Task: estimate the GGA-PBE result for LiInI4 (#82).
Answer: calculated bandgap energy 2.60 eV

Task: estimate the HSE result for Rb4OCl2 (#139).
Answer: calculated bandgap energy 1.69 eV